Calculated properties

Crystal & Space group & Method & Result \\
\hline
HfAu3Te4 & P-43m, #215 & r2SCAN & compression modulus 27 GPa \\
TiSc2N3 & I4/mmm, #139 & r2SCAN & polarization-dependent reflectance difference (633 nm) 1 points; average interband ε2 from 800 to 2500 nm 0.78; mean absorption cross section per unit volume of a small sphere in water at wavelengths from 700 to 1350 nm 24.3 μm² per μm³; mean absorption cross section per unit volume of a small sphere in water at wavelengths from 400 to 700 nm 9.2 μm² per μm³ \\
W3CoB3 & Cmcm & r2SCAN & magnetization M 0.00 μB/atom \\
Ti2ErNaO6 & Pmc21, #26 & r²SCAN, static, by perturbation theory & static SHG d_max (parallel polarizations) 17.20 pm/V; static Kurtz–Perry effective NLO coefficient dKP 8.53 pm/V \\